Computed values

KCuRh2Se4 (space group Cmcm) was studied in r2SCAN+rVV10, where its magnetic moment per atom equals 0.0 Bohr magnetons per atom.